First-principles data

HfGe (Cmcm), (110) surface, 10.4 Å film by HSE06 → density of states within about 0.2 eV of the Fermi level 0.352 states/eV per atom
(11-20) hexagonal GaCrNbC surface (P6<sub>3</sub>mc, No. 186), t<sub>film</sub> = 6.0 Å by PBEsol → density of states within about 0.2 eV of the Fermi level 0.813 states/eV per atom
Hf2VCN2 (P3m1) by PBEsol → density of states within about 0.2 eV of the Fermi level 0.379 states/eV per atom, shear modulus (Hill average) 178.0 GPa, Young's modulus (Hill average) 437.4 GPa, elastic constant C11 489.5 GPa, elastic constant C12 130.2 GPa, elastic constant C13 177.7 GPa
(1 0 0) tetragonal AuZr<sub>8</sub> surface (I4/mmm, No. 139), t<sub>film</sub> = 19.1 Å by BEEF-vdW → density of states within about 0.2 eV of the Fermi level 1.331 states/eV per atom
orthorhombic InZr<sub>5</sub> (Cmmm, No. 65) by vdW-DF → density of states within about 0.2 eV of the Fermi level 1.178 states/eV per atom
MnCo2Al, (110) film, about 10 Å thick, with Zn for the outermost Al by PBEsol → density of states within about 0.2 eV of the Fermi level 1.029 states/eV per atom, spin polarisation near the Fermi level 36.80 %, largest spin moment on one atom 2.968 μB
AlNiCa, slab cut parallel to the (010) plane, slab thickness of about 8 Å, indexed in the ordered cell, Ni atoms nearest the surface replaced with Pd by PBEsol → density of states within about 0.2 eV of the Fermi level 0.403 states/eV per atom
TaMoO4 (Cmmm), (100) surface, 13.9 Å film by HSE06 → density of states within about 0.2 eV of the Fermi level 0.343 states/eV per atom